Simulation summary

Q: What does r2SCAN+rVV10 give for a C atom (in C11H19O2; bonded to O and 2 C; one of 2 alike) of reacted 2,2,6,6-tetramethyl-3,5-heptanedione (enol) (split into C11H19O2 (on Cu) and H (on O)) on clean Cu<sub>2</sub>O(111) slab (surface concentration Γ = 0.81 nm⁻²) (remark: another termination may be more stable; the surface is metastable, as it has a lower form; includes a rearrangement of the slab; other products may be lower)?
A: The C-O bond distance is 1.28 Å, the smallest bond length d(C–C) is 1.40 Å, the d<sub>max</sub>(C–C) is 1.53 Å and the perpendicular height above the outermost heavy atom of the adsorbate-free substrate is 2.2 Å.

Q: What does r2SCAN+rVV10 give for a C atom (bonded to O and 2 C; one of 2 alike) of intact adsorbed acetylacetone (enol) on (0001) surface of AlN with three fluorine atoms for every four outermost aluminum atoms (surface concentration Γ = 1.00 nm⁻²) (remark: the slab has an unscreened polarization field; a bond of the surface opens)?
A: The C-O bond distance is 1.27 Å, the smallest bond length d(C–C) is 1.42 Å, the d<sub>max</sub>(C–C) is 1.47 Å and the perpendicular height above the outermost heavy atom of the adsorbate-free substrate is 1.1 Å.

Q: What does r2SCAN+rVV10 give for a C atom (in C3H6O; bonded to O and 2 C, and to O of the surface) of reacted acetone (turned into C3H7O2 (with OH from the slab, on Ti)) on hydroxylated anatase TiO<sub>2</sub> (001) facet with 4.7 singly coordinated OH groups per nm² (surface concentration Γ = 0.78 nm⁻²) (remark: the real surface's full reconstruction is left out; other products may be lower)?
A: The C-O bond distance is 1.43 Å, the smallest bond length d(C–C) is 1.51 Å, the d<sub>max</sub>(C–C) is 1.52 Å, the d(C–O_surf) is 1.42 Å and the perpendicular height above the outermost heavy atom of the adsorbate-free substrate is 1.4 Å.

Task: estimate the r2SCAN+rVV10 result for a C atom (bonded to O and Co) of intact adsorbed CoCp(CO)2 on clean GaN(10-10) slab (surface concentration Γ = 1.01 nm⁻²).
Answer: C-O bond distance 1.17 Å, C-Co bond distance 1.69 Å and perpendicular height above the outermost heavy atom of the adsorbate-free substrate 2.2 Å

Q: What does r2SCAN+rVV10 give for a C atom (bonded to O and W; one of 5 alike) of intact adsorbed W(CO)6 on clean monoclinic ZrO<sub>2</sub>(-111) surface (surface concentration Γ = 0.75 nm⁻²)?
A: The C-O bond distance is 1.17 Å, the C-W bond distance is 1.98 Å and the perpendicular height above the outermost heavy atom of the adsorbate-free substrate is 1.9 Å.

Task: estimate the r2SCAN+rVV10 result for a C atom (in C4FeO4; bonded to O and Fe; one of 4 alike) of the adsorbed product of the step Fe(CO)5 → Fe(CO)4* + CO on monoclinic HfO<sub>2</sub>(-111) hydroxylated to 2.3 bridged and 2.3 terminal OH groups/nm² (surface concentration Γ = 0.76 nm⁻²) (remark: the product may have lower forms).
Answer: C-O bond distance 1.17 Å, C-Fe bond distance 1.76 Å and perpendicular height above the outermost heavy atom of the adsorbate-free substrate 1.1 Å

Task: estimate the r2SCAN+rVV10 result for a C atom (in C2H3O2; bonded to 2 O and C) of reacted acetic acid (split into C2H3O2 (on Si) and H (on N)) on bare β-Si3N4(10-10) (coverage 0.76 per nm²) (remark: other products may be lower).
Answer: C-O bond distance 1.28 Å, r(C-C) 1.48 Å and perpendicular height above the outermost heavy atom of the adsorbate-free substrate 2.6 Å

Q: What does PBEsol at r2SCAN's lattice give for C on O's site next to interstitial Ga in β-Ga2O3 in C2/m (charge +3, at a 3-fold site of O, C1 symmetry)?
A: The bond length r(C–O) in the defect centre is 1.522 Å.